Within LDA, a 2D sheet of InGaSe<sub>2</sub> [#164] (thickness 1 layer) (remark: doubtful: it includes the strain energy of another functional's geometry) is found to have a heat of formation of -0.44 eV/atom.
Al<sub>4</sub>PAsSb<sub>2</sub> [#160] was studied in GGA-PBE, where its electron band mass equals 0.15 m_e.
the hexagonal MgB<sub>2</sub> (11-20) surface (4.6 Å thick layer) was studied in PBE+D3(BJ), where its density of states within about 0.2 eV of the Fermi energy equals 0.462 states/eV per atom.
Within PBE0@PBE, a 2D sheet of CdI2-type MgCl<sub>2</sub> (2 ML) is found to have a conduction band minimum below the vacuum level of 1.53 eV.
Within r²SCAN, α-YC<sub>2</sub> is found to have a density of states within about 0.4 eV of the Fermi energy of 0.257 states/eV per atom.
the ullmannite-type NiSbSe (001) surface (6.0 Å thick layer) was studied in WC, where its WF equals 4.58 eV.
MgCdZn<sub>2</sub>O<sub>4</sub> [#38] was studied in GGA-PBEsol, where its ρ<sub>calc</sub> equals 5.142 g/cm3, its ⟨d<sub>NN</sub>⟩ equals 1.985 angstrom, its lattice parameter along the a axis equals 3.313 angstrom, its b lattice parameter equals 7.836 angstrom, its c-axis length equals 8.247 angstrom and its mean interatomic distance between magnesium and its 4 nearest neighbouring atoms equals 1.999 angstrom.
Within r²SCAN+D3(BJ), a 2D sheet of BiSbTe<sub>3</sub> [#8] (2 ML) is found to have a cleavage energy of 0.48 J m-2.